## Al1 Ni2 Sb1 Ti2 in No. 160, neutral Al vacancy (VAl), supercell size: 24 atoms, reference: pure elements
PET-OMat-S (machine-learned potential) results
E_form: 3.8 eV

## ordered Sc0.5In0.5N in No. 166, neutral H interstitial (H_{i}), -2% biaxial strain in the (0001) plane (cubic {111}), 28-atom supercell, referenced to the pure elements
PET-OMat-S (machine-learned potential) results
E_form: 1.6 eV

## In2GaAs3 in P3m1, neutral In vacancy (site 2 of 2), 24-atom cell, from the pure elements
GGA-PBE results
remark: doubtful
E_form: 2.9 eV

## As2 Ga1 In2 Sb1 in No. 156, neutral antisite Ga on the In sublattice (GaIn) (site 1 of 4), supercell size: 48 atoms, reference: pure elements
GGA-PBE results
E_form: -0.1 eV

## Ca1 Cl1 F1 in No. 129, neutral Cl self-interstitial (Cl_{i}), referenced to the elemental phases, 24 atoms per supercell, biaxial ε_∥ = +0.75% in (001)
LDA results
E_form: 3.0 eV

## ordered Ta0.5Nb0.5As0.5P0.5 in No. 8, neutral Nb vacancy (VNb) (next to 4 As and 2 P), supercell size: 36 atoms, reference: pure elements
MACE-MPA-0+D3(BJ) (machine-learned potential) results
E_form: 2.8 eV

## Hf2Ti3N5 in I4/mmm, neutral N vacancy (next to 5 Hf and 1 Ti), 50-atom cell, from the pure elements
r²SCAN results
remark: doubtful
E_form: 3.5 eV

## SnSi3C4 in P-43m, neutral Sn vacancy, 64-atom cell, from the pure elements
r²SCAN results
E_form: 5.1 eV

## Ge2 Si5 in No. 8, neutral Ge vacancy (VGe) (site 3 of 4), in the silicon-rich limit, using a cell of 42 atoms
LDA results
remark: doubtful: it includes the strain energy of another functional's geometry
E_form: 3.2 eV

## CuPt-ordered In2AsSb in R3m, neutral As-on-Sb antisite, 28-atom cell, from the pure elements
GGA-PBE results
remark: doubtful: it includes the strain energy of another functional's geometry
E_form: -0.5 eV

## ordered W0.5Mo0.5O3 in No. 99, neutral W vacancy (VW), supercell size: 32 atoms, reference: pure elements
GGA-PBEsol results
remark: doubtful: the cell's symmetry or starting geometry may have kept it from a lower structure
E_form: 16.3 eV

## ScInGaN3 in Imm2, neutral N interstitial, under -2.4% of biaxial strain in the (001) plane ({001} on the underlying tetragonal axes), 30-atom cell, from the pure elements
TPSS results
remark: doubtful: it includes the strain energy of another functional's geometry
E_form: 2.5 eV

## ordered Ge0.625Si0.375 in No. 156, neutral antisite Ge on the Si sublattice (GeSi) (site 1 of 3), in the germanium-rich limit, using a cell of 32 atoms
GGA-PBE results
E_form: 0.1 eV

## Nb1 Te4 W1 in No. 187, neutral Te vacancy (VTe) (next to 3 W), supercell size: 24 atoms, reference: pure elements
LDA results
remark: doubtful: it includes the strain energy of another functional's geometry
E_form: 3.6 eV

## ordered Cd0.5Zn0.5S in No. 115, neutral S self-interstitial (S_{i}), supercell size: 32 atoms, reference: pure elements
PET-OMat-S (machine-learned potential) results
E_form: 1.6 eV

## rocksalt lead(II) selenide, neutral antisite Se on the Pb sublattice (SePb), in the lead-rich limit, using a cell of 32 atoms
GGA-PBE results
remark: doubtful
E_form: 3.6 eV

## GaBSb2 in P-4m2, neutral B interstitial, 64-atom cell, from the pure elements
r²SCAN+D3(BJ) results
remark: doubtful: it includes the strain energy of another functional's geometry
E_form: 1.8 eV

## zincblende zinc(II) sulfide in No. 216, neutral H interstitial (H_{i}), in the zinc-rich limit, using a cell of 32 atoms
LDA results
E_form: 2.4 eV

## In2CO in R3m, neutral O interstitial, 28-atom cell, from the pure elements
MACE-MPA-0 (machine-learned potential) results
E_form: -2.4 eV

## Al1 In1 O4 Zn1 in No. 74, neutral Zn vacancy (VZn), supercell size: 28 atoms, reference: pure elements
GGA-PBEsol results
E_form: 6.1 eV

## C2 Si1 Ti1 in No. 160, neutral antisite C on the Ti sublattice (CTi), supercell size: 64 atoms, reference: pure elements
LDA results
remark: doubtful: it includes the strain energy of another functional's geometry
E_form: 4.3 eV

## TiSi in Cmmm, neutral Ti vacancy, 32-atom cell, Si-rich
GGA-PBE results
E_form: 0.5 eV

## schafarzikite-type zinc antimonite, neutral Li interstitial (Li_{i}), supercell size: 28 atoms, reference: pure elements
LDA results
remark: doubtful: it includes the strain energy of another functional's geometry
E_form: -0.7 eV

## Cd2Ta2O7 in Fd-3m, neutral Cd vacancy, 44-atom cell, from the pure elements
GGA-PBE results
E_form: 5.0 eV

## Ag3 Cd1 in No. 194, neutral antisite Ag on the Cd sublattice (AgCd), in the silver-rich limit, using a cell of 24 atoms
r²SCAN+D3(BJ) results
remark: doubtful: it includes the strain energy of another functional's geometry
E_form: 0.0 eV

## As1 Cd1 Pd5 in No. 123, neutral Cd self-interstitial (Cd_{i}), supercell size: 28 atoms, reference: pure elements
r²SCAN results
E_form: 0.9 eV

## antifluorite lithium sulphide, neutral Li vacancy (VLi), in the sulfur-rich limit, using a cell of 48 atoms
PET-OMat-S (machine-learned potential) results
E_form: 0.5 eV

## ordered NbWS2.5Se1.5 in No. 156, neutral antisite S on the W sublattice (SW) (next to 3 S and 3 Se), supercell size: 36 atoms, reference: pure elements
PBE+D3(BJ) results
E_form: 5.3 eV

## Ba2 Cu3 O7 Y1 in No. 47, neutral Ba vacancy (VBa), supercell size: 26 atoms, reference: pure elements
MACE-MPA-0 (machine-learned potential) results
E_form: 7.1 eV

## ordered ZrS0.5Se1.5 in No. 8, neutral Zr vacancy (VZr) (next to 2 S and 4 Se), supercell size: 36 atoms, reference: pure elements
rev-vdW-DF2 results
remark: doubtful: the cell, or its vacuum, may be too small for this result
E_form: 7.3 eV

## ordered Mg0.2Zn0.8O in No. 160, neutral O vacancy (VO) (site 2 of 5), supercell size: 30 atoms, reference: pure elements
PBE+rVV10L results
remark: doubtful: it includes the strain energy of another functional's geometry
E_form: 4.4 eV

## rocksalt calcium telluride, neutral Te vacancy (VTe), in the tellurium-rich limit, using a cell of 32 atoms
GGA-PBE results
E_form: 4.0 eV